Calculated properties

Within DFT-PBE, the (10-10) surface plane of Mo2 W1 in P-3m1 (t_film = 11.5 Å) (remark: doubtful: it includes the strain energy of another functional's geometry) is found to have a surface energy σ of 3.0 J/m^2.